First-principles data

formula & space group & case & method & remark & maximum local spin moment [μB] \\
\hline
rhombohedral Pt$_3$MnO$_8$ & #166 & 2D sheet, 2-layer-thick film & HSE06 & not the ground state & 2.924 \\